DFT results

## Ge at the fcc Cu Σ17(410)[001] symmetric tilt grain boundary, 0.79 nm² per solute atom
RPBE results
remark: only its sign in r2SCAN was checked against measurements
Rice-Wang embrittlement energy per solute atom, signed negative for embrittlers and positive for cohesion enhancers, solute at its lowest-energy site on either fracture surface: -0.44 eV

## Sn solute atom in the Σ9 (221)/[1$\bar{1}$0] symmetric tilt GB of face-centred cubic Rh, 0.87 nm² per solute atom
RPBE results
remark: only its sign in r2SCAN was checked against measurements
Rice-Wang embrittlement energy per solute atom, signed negative for embrittlers and positive for cohesion enhancers, solute at its lowest-energy site on either fracture surface: -1.33 eV